monoclinic hafnium(IV) oxide (space group P2_1/c, monoclinic), Ti_Hf-N_i, total magnetic moment 0 μB for q = +3 and 1 μB for q = +2, metastable configuration at q = +3 | HISS (remark: such barriers missed their lab check, and real ones can be far lower) | non-radiative electron-capture barrier by Marcus theory, starting from charge state +3: 1.86 eV